compound; case; method; remark; d_C-H [angstrom]; C-C bond distance [angstrom]; d_C-S [angstrom]; z coordinate relative to the highest non-hydrogen atom of the slab without adsorbate [angstrom]
hydroxylated (111) surface of bixbyite-type In₂O₃ with a bridging OH coverage of 3.4 nm⁻²; "C atom (in C2H5S; bonded to 2 H, C and S) of the adsorbed product of the step OH* + EtSH → SEt* + H2O, coverage 0.56 per nm²"; r2SCAN+rVV10; the product may have lower forms; 1.09; 1.52; 1.84; 1.8